Q: What does DFT-PBEsol give for Ni substituting for Al at the Σ7 (321)[-111] symmetric tilt grain boundary in CsCl-type RuAl (one solute atom per 1.00 nm²) (remark: not checked against measurements)?
A: The E_seg at the most stable segregation site, relative to a substitutional site in bulk RuAl (negative if bound) is -0.32 eV.